Computed values

(100) monoclinic Cu7 Pd3 surface (#12), 6.4 Å thick film by HISS (remark: doubtful) → electron work function 4.3 eV